First-principles data

compound & system & method & remark & ¹⁷O quadrupolar coupling constant C_Q [MHz] \\
\hline
In-Zn-O in the amorphous phase (In:Zn at. ratio 1:5) & O atom (bonded to 4 Zn at 1.97 to 1.99 Å), defect-free, quenched sample 3 & r²SCAN with semicore states & such values missed their lab check; a learned potential made the glass & 1.11 \\